First-principles data

- monoclinic Hf$_{3}$CrN$_{4}$ (C2/m, monoclinic): optB86b-vdW (remark: doubtful: it includes the strain energy of another functional's geometry) formation energy -1.62 eV/atom
- hexagonal Cu$_{3}$S$_{2}$Se (P$\bar{6}$m2, hexagonal): SevenNet-l3i5 (machine-learned potential) formation energy -0.17 eV/atom
- tetragonal MgCu$_{3}$O$_{4}$ (P4mm, tetragonal): rev-vdW-DF2 formation energy -1.05 eV/atom
- Sr2CaZr3O9 (Cmmm): SevenNet-0 (machine-learned potential) formation energy -3.18 eV/atom
- monoclinic PbSiGe (Cm, monoclinic): LDA (remark: doubtful: it includes the strain energy of another functional's geometry) formation energy 0.27 eV/atom
- tetragonal TiTaCo$_{6}$ (P4/mmm, tetragonal): PBEsol formation energy -0.28 eV/atom
- rhombohedral Li$_{4}$Au$_{2}$GePb (R3m, rhombohedral): PBEsol+D3(BJ) (remark: doubtful: it includes the strain energy of another functional's geometry) formation energy -0.48 eV/atom
- KCrP2S7 (C2): LDA (remark: doubtful: it includes the strain energy of another functional's geometry) formation energy -0.65 eV/atom
- orthorhombic AgCu$_{4}$NiSn$_{2}$ (Amm2, orthorhombic): MACE-MPA-0 (machine-learned potential) formation energy 0.02 eV/atom
- orthorhombic SrGd$_{2}$O$_{4}$ (Pnma, orthorhombic): PBE+U formation energy -3.63 eV/atom
- orthorhombic Nb$_{5}$V$_{2}$C$_{3}$N$_{4}$ (Imm2, orthorhombic): PET-OMAD-S (machine-learned potential) formation energy -0.91 eV/atom
- K2EuZnSb2 (Pmc21): PBE+U formation energy -0.58 eV/atom
- Cr3RuAs4 (P2/m): revPBE (remark: doubtful: it includes the strain energy of another functional's geometry) formation energy -0.14 eV/atom
- monoclinic InGa$_{3}$Al$_{2}$N$_{6}$ (Cm, monoclinic): r2SCAN formation energy -0.84 eV/atom
- rhombohedral MgCd$_{2}$Zn$_{3}$O$_{6}$ (R3, rhombohedral): SevenNet-l3i5 (machine-learned potential) formation energy -1.47 eV/atom
- AuCu5Br6 (P3m1): r2SCAN+D3(BJ) (remark: doubtful: it includes the strain energy of another functional's geometry) formation energy -0.34 eV/atom
- monoclinic SnMgGe$_{2}$N$_{4}$ (Cm, monoclinic): LDA formation energy -0.44 eV/atom
- rhombohedral InGaSe$_{2}$ (R3m, rhombohedral): PET-OMAD-S+D3(BJ) (machine-learned potential) formation energy -0.45 eV/atom
- rock-salt ScAs (Fm$\bar{3}$m, cubic): r2SCAN formation energy -1.61 eV/atom [experiment: formation enthalpy -268 kJ/mol (298 K)]
- tetragonal BaSrIrO$_{4}$ (I4mm, tetragonal): PBE (remark: doubtful: it includes the strain energy of another functional's geometry) formation energy -1.90 eV/atom
- tetragonal AlSi$_{2}$NbO$_{8}$ (I$\bar{4}$m2, tetragonal): PBEsol formation energy -2.79 eV/atom
- tetragonal In$_{2}$PSb (P$\bar{4}$m2, tetragonal): MACE-MPA-0 (machine-learned potential) formation energy -0.14 eV/atom
- rhombohedral HfSi$_{4}$C$_{5}$ (R3m, rhombohedral): WC (remark: doubtful: it includes the strain energy of another functional's geometry) formation energy -0.15 eV/atom
- monoclinic La$_{2}$GeSiO$_{7}$ (Cm, monoclinic): PBEsol formation energy -2.91 eV/atom
- rhombohedral Sc$_{2}$TeO$_{6}$ (R$\bar{3}$, rhombohedral): MACE-MPA-0 (machine-learned potential) formation energy -2.53 eV/atom
- orthorhombic VHf$_{2}$TaO$_{8}$ (Cmm2, orthorhombic): r2SCAN formation energy -3.41 eV/atom
- rhombohedral Zn$_{5}$S$_{4}$Te (R3m, rhombohedral): PBEsol formation energy -0.69 eV/atom
- orthorhombic W$_{2}$MoO$_{9}$ (Cmmm, orthorhombic): PBE (remark: doubtful: it includes the strain energy of another functional's geometry) formation energy -2.06 eV/atom
- SrVP2 (Cmce): PBEsol formation energy -0.69 eV/atom
- tetragonal Sr$_{2}$HfTiO$_{6}$ (I4/m, tetragonal): r2SCAN formation energy -3.55 eV/atom
- hexagonal AgCNS (P6$_{3}$mc, hexagonal): PBE formation energy 0.20 eV/atom [experiment: AgCNS (thiocyanate, C2/c): formation enthalpy 21 kcal/mol, or 0.228 eV/atom (298 K)]
- tetragonal HfMo$_{3}$N$_{4}$ (P4/mmm, tetragonal): optB88-vdW (remark: doubtful: it includes the strain energy of another functional's geometry) formation energy -0.67 eV/atom